Simulation summary

Within the Bethe-Salpeter equation (on r²SCAN's bands), BeLiB₄N₅ (space group C2/c, no. 15) is found to have an Eb^BSE (lowest singlet exciton) of 0.855 eV, an energy separation from S1 to the first bright excitonic state of 0.000 meV, an energy spacing from the lowest singlet exciton (S1) to the first nondark one of 0.000 meV, a total oscillator strength of the lowest bright exciton of 4.04 per nm³, a lowest bright exciton oscillator strength for optimally polarised light of 12.1 per nm³ and an exciton singlet–triplet splitting of 137.3 meV.
Within r²SCAN+rVV10, Ti₂CaO₄ (space group C2/m, no. 12) is found to have a maximum on-site magnetic moment of 0.56 μB, a magnetization of 0.00 T, a magnitude of the spin polarisation P at the Fermi energy of 0.0 % and an energy change from FM to the most stable non-FM ordering of -9 meV per magnetic atom.
AuNa₂RbO₂ (space group Pnnm, no. 58) (temperature: 300) was studied in Boltzmann equation in PET-MAD, on a structure that the potential relaxed and DFT didn't, where its MLIP-BTE fraction of phonon thermal conductivity arising from intermode tunneling at 300 K equals 8 %, its Γ_4ph/Γ_total of heat-carrying modes (300 K, BTE, ML potential) equals 12 % and its phonon mean-free-path at a normalised accumulated thermal conductivity of 0.5 at 300 K (Peierls–Boltzmann equation, ML interatomic potential) equals 10.9 nm.
antimony telluroiodide (SbTeI) (space group C2/m, no. 12) was studied in r²SCAN+rVV10, where its volumetric mass density equals 5.83 g/cc, its energy relative to the most stable decomposition products equals -27 meV/atom and its cohesive energy (E_coh) equals 2.51 eV/atom. Measurements on SbTeI (Pnma) find a density of 5.96 g/cm³ (298 K, X-ray).
Within DFT-r2SCAN, ABW-type AlRbSiO₄ is found to have a net magnetic moment μ of 0.00 μ_B/atom.
Within r²SCAN+rVV10, ZrCu₂SeI₄ (space group I4, no. 79) is found to have a V/N of 29.8 Å^3/atom.
Within DFT-PBEsol, AgPrAs₂ (space group Pnma, no. 62) is found to have a direction-averaged CLTE (PBEsol, full QHA, T = 300 K) of 12.9 ×10⁻⁶ K⁻¹, a PBEsol thermal expansion mode cancellation ratio −α_neg/α_pos at 300 K of 1 % and a PBEsol-calculated average linear TEC mismatch with a 21 × 10⁻⁶ K⁻¹ target at T = 300 K of 8.9 ×10⁻⁶ K⁻¹.
Within DFT-PBEsol, SnTi₃C (space group Pm3̄m, no. 221) (wavelength: 450, thickness: 10) is found to have a lowest principal plasma energy of 1.94 eV, an optical reflectivity at a wavelength of 450 nm of 51 %, a Q_LSP (−ε′/ε″) at 450 nm of 0.00, a CIE 1976 lightness (L*) of 74, a CIELAB a* of 7 and a b* of -3.
La3Sn (space group Pm-3m) was studied in r²SCAN+rVV10, where its main component Vzz of the lanthanum EFG tensor equals 14.67 10²¹ V/m² and its highest zero-field ¹³⁹La quadrupole resonance frequency equals 15.66 MHz.
Within DFT-HSE06, AuYO₂ (space group P6₃/mmc, no. 194) is found to have a computed band gap Eg of 3.62 eV.
Within DFT-r2SCAN, CdCuNi₂N (space group P4/mmm, no. 123) is found to have a net magnetic moment μ of 0.00 μ_B/atom.
LaBr₄O₄Cl (space group P1̄, no. 2) was studied in derived from perturbation theory for the dielectric response (r²SCAN), where its birefringence in the layer plane equals 0.695.
Within r²SCAN, averaged at 300 K, CdSrGe₂O₆ (space group R3, no. 146) is found to have an avg. mh* of 3.93 m_0.
PdPtZn2 (space group P4/mmm) was studied in DFT-PBEsol, where its electrical resistivity due to phonon scattering at 300 K along the least resistive direction equals 2.54 uOhm cm, its ρ_max/ρ_min over crystal directions equals 1.85, its Ziman resistivity ρe-ph at T = 77 K equals 0.69 uOhm cm, its temperature coefficient of the phonon-limited resistivity at 300 K equals 0.35 % per K, its Drude relaxation time at 300 K equals 27.0 fs and its DFT-PBEsol intraband plasma frequency equals 7.03 eV.
Within BEEF-vdW against the same mixture, RbCaH3 (space group Pm-3m) (compare: mixture) is found to have an E(compound) − E(competing-phase mixture) in BEEF-vdW of -7 meV/atom.
SnSr₃SeS₃ (space group R3m, no. 160) was studied in DFT-r2SCAN, where its electron effective mass equals 0.50 m_0.
zircon (ZrSiO₄) was studied in r²SCAN+rVV10, where its volumetric mass density equals 4.66 g/cc, its energy relative to the most stable decomposition products equals -51 meV/atom and its cohesive energy (E_coh) equals 7.18 eV/atom. In the lab, it shows a density of 4.5 g/cm³ (zircon, approximate theoretical density).
Y2WO6 (space group P212121) was studied in DFT-r2SCAN, where its net magnetic moment μ equals 0.00 μ_B/atom.
LiSbSe2 (space group C2/c) was studied in DFT-r2SCAN, where its V/N equals 24.4 Å^3/atom.
Within DFT-HSE06, zinc silicate (Zn₂SiO₄) (space group R3̄, no. 148) is found to have a computed minimum direct energy gap of 4.84 eV. As measured, it has a band gap of 5.4 eV (willemite).
Within DFT-r2SCAN, AlPmSrO₄ (space group I4mm, no. 107) is found to have a V/N of 12.2 Å^3/atom.
Cs₂TeSe₄ (space group Cmcm, no. 63) was studied in r²SCAN+rVV10, where its pressure derivative of the average refractive index (dn/dP) equals 79.44 10⁻³ per GPa, its largest stress-optical coefficient equals 260.79 per TPa, its largest longitudinal-mode acousto-optic figure of merit equals 1319.7 10⁻¹⁵ s³/kg and its max. Brillouin FOM (n⁷p²/ρv) equals 10216 10⁻⁹ m² s/kg.
YCaS₂ (space group R3̄m, no. 166) was studied in r²SCAN+rVV10, where its formation energy per atom equals -2.38 eV/atom.
CdNH₃I (space group C2/m, no. 12) was studied in HSE06+D3, where its computed minimum direct energy gap equals 3.15 eV, its volumetric mass density equals 3.52 g/cc and its energy relative to the most stable decomposition products equals 68 meV/atom.